DFT results

| crystal | space group | case | theory | least direct gap by G0W0 from HSE06 with spin-orbit coupling [eV] | excess of the least direct gap over the band gap by G0W0 from HSE06 with spin-orbit coupling [eV] |
|---|---|---|---|---|---|
| AgBiP2Se6 | R3, No. 146 | start: HSE06 | G0W0@HSE06 (with r2SCAN's spin-orbit coupling added) | 2.32 | 0.11 |
| CsSrI3 | Cmcm | start: HSE06 | G0W0@HSE06 (with r2SCAN's spin-orbit coupling added) | 6.14 | 0.00 |
| wurtzite BeTe | - | start: HSE06 | G0W0@HSE06 (with r2SCAN's spin-orbit coupling added) | 3.87 | 0.67 |